Computed values

We ran r²SCAN on a Ga atom (bonded to 4 O; 3.65 Å from the defect) at interstitial H (charge -1; as H on metal; nearest metals Zn at 1.7 Å, Zn at 1.8 Å, Zn at 2.9 Å, In at 3.0 Å and Ga at 3.6 Å) in reduced-density amorphous InGaZnO4 (ρ = 5.24 g cm⁻³) (remark: not checked against measurements; a learned potential made the glass; usually not the lowest form at this charge; includes a lasting rearrangement of the glass; without the cell's charged background, about 0.2 eV higher per unit of positive charge; with the core hole its sign may differ) and found that its initial-state Ga 1s binding-energy shift (relative to its element's mean in the defect-free film) is -0.11 eV and its initial-state Ga 1s binding-energy shift (relative to the same atom without the defect) is -0.07 eV.